Computed values

Within hybrid DFT (HSE06), OsRuRh₈ in P2/m, #10 (ε_biax = -3% in the (100) plane) (remark: doubtful: the average over energy may be far from the value at the Fermi level itself, and can even change the other way) is found to have a density of states within about 0.2 eV of the Fermi level of 0.802 states/eV per atom.